Computed values

hexagonal perovskite Cl3NiRb, -2% (0001) biaxial strain / DFT-HSE06 / highest spin magnetic moment among all atomic sites 1.622 μB; vs experiment: unstrained Cl3NiRb (P63/mmc): ordered moment 1.6 μB (for Ni, extrapolated to 0 K)
GeSiO4 [C2] / SevenNet-l3i5 (machine-learned potential) / average volume per atom 16.3 Å³ per atom
Bi2Te3 (bismuth telluride), two-dimensional crystal, ε_biax = +0.75% in plane / HSE06+D4 / electron affinity 4.51 eV
LiAgCl2 (lithium silver chloride) [R-3m, No. 166] / r²SCAN+rVV10 / average electron effective mass 0.41 m_0
Y2MgZrO6 (yttrium magnesium zirconium oxide) [P21/c, No. 14] / MACE-MPA-0+D3(BJ) (machine-learned potential) / G_Hill 85.30 GPa / Young's modulus (Voigt–Reuss–Hill average) 218.3 GPa
HfS3TeW [P3m1, No. 156], at p = 1 GPa / r²SCAN+D3(BJ) / mean density of states in a window of roughly ±0.2 eV centred on EF 0.390 states/eV per atom
ClScTe, two-dimensional crystal, uniaxial strain of +1.2% in the sheet plane, transverse to the shortest primitive vector / DFT-r2SCAN / theoretical band gap Eg 2.37 eV
MgLiSn [F-43m] / DFT-PBE / C44 14.44 GPa / Poisson's ratio (Hill) 0.330 / vL (polycrystal) 3.691 km s⁻¹ / transverse elastic wave velocity in the polycrystal 1.859 km s⁻¹ / Debye temperature from elastic constants 220.6 K